| Formula | Symmetry | System | Method | Remark | Substitutional energy [eV] |
|---|---|---|---|---|---|
| ZrHfSrBaO₆ | P2₁ | scandium substituting for barium (Sc_Ba), 1 in 4 | PBEsol | - | 1.94 |
| SrNbNO2 | P4mm | As substituting for N, 1 in 8 | SCAN+rVV10 | doubtful: it includes the strain energy of another functional's geometry | 2.82 |
| ZrPtSe2Te2 | P3m1 | I substituting for Se (next to 3 Zr), 1 in 8 | LDA | doubtful: it includes the strain energy of another functional's geometry | 0.14 |
| Ti₃GeO₈ | P-4m2 | tantalum substituting for titanium (Ta_Ti) (site 1 of 2), 1 in 12 | PBEsol | - | 0.89 |
| Zn₄Cu₃Ti | P4/mmm | manganese substituting for copper (Mn_Cu) (site 2 of 3), 1 in 12 | SevenNet-l3i5 (machine-learned potential) | doubtful: it relaxed to a cell whose proportions differ from the given one's by over 8% | -0.16 |
| paramelaconite (Cu₄O₃) | - | cadmium substituting for copper (Cd_Cu) (4-fold site), 1 in 16 | r2SCAN | - | -0.42 |
| Fe₄NbTi | F-43m | cobalt substituting for iron (Co_Fe), 1 in 16 | LDA | doubtful: it includes the strain energy of another functional's geometry | -0.02 |
| InYMg | P31m | aluminum substituting for magnesium (Al_Mg), 1 in 9 | HSE06 | - | 0.28 |
| In2GaSe3 | C2/m | Cd substituting for In (next to 1 In and 3 Se), 1 in 12 | r²SCAN+D3(BJ) | - | 1.00 |
| In₂ZnSr₂ | C2/m | lithium substituting for zinc (Li_Zn), 1 in 6 | PBEsol | - | 0.20 |
| wolframite-type InVO4 | P2/c | Cd substituting for V, 1 in 4 | PBEsol | doubtful: the cell isn't fully relaxed | 10.00 |
| Zn₃CdS₃Se | Pma2 | aluminum substituting for cadmium (Al_Cd), 1 in 4 | PET-OMat-S+D3(BJ) (machine-learned potential) | - | -0.43 |